With DD-PBE0 on HSE06 geometries, we obtain for the Hf_La-Va_La complex in hexagonal La₂O₃ (space group P-3m1) (charge +1, spin 1/2, about C1 symmetry, nucleus: La with 8 O at 2.29 to 2.95 Å, 2.79 Å from the atom with the most spin) (remark: a lower, rearranged state exists; the isotropic part lacks core polarization) an isotropic ¹³⁹La hyperfine coupling a of -10.1 MHz and an axial ¹³⁹La hyperfine coupling b (A∥ = a + 2b) of 2.92 MHz.